Task: estimate the the study of a defect (r2SCAN, against HSE06's band edges) result for the H interstitial in double perovskite Ba₂InNbO₆.
Answer: mid-gap defect formation energy in the most favourable chemical-potential limit 1.03 eV

Task: estimate the the study of a defect (r2SCAN+rVV10, against HSE06's band edges) result for Co on the Si site in SiTeS (space group P2₁/c, monoclinic).
Answer: mid-gap defect formation energy in the most favourable chemical-potential limit 2.08 eV

Task: estimate the the study of a defect (r2SCAN+rVV10, against HSE06's band edges) result for Sb on the Ge site in Ge₄Se₉ (space group Pca2₁, orthorhombic).
Answer: mid-gap defect formation energy in the most favourable chemical-potential limit 0.93 eV

Q: What does the study of a defect (r2SCAN, against HSE06's band edges) give for the Ni interstitial in stannite-type Cu₂ZnSnS₄?
A: The mid-gap defect formation energy in the most favourable chemical-potential limit is 1.73 eV and the midgap interstitial formation energy E_form relative to the elemental phase is 1.45 eV.